First-principles data

| compound | case | functional | remark | energy of the initial state relative to the neutral site alone and HCl in the gas [eV] | energy of the final state relative to the neutral site alone and HCl in the gas [eV] |
|---|---|---|---|---|---|
| normally bonded Si-Si pair near the interface between SiO2 and the (001) face of Si0.5Ge0.5 constrained to the Si in-plane lattice parameter | 1.6 Å into the Si0.5Ge0.5 from interface 1, total charge 0, reaction: Si-Si + HCl → Si-Cl + H-Si | HSE06 | one path at one site in one model; not checked against measurements | 0.75 | 1.28 |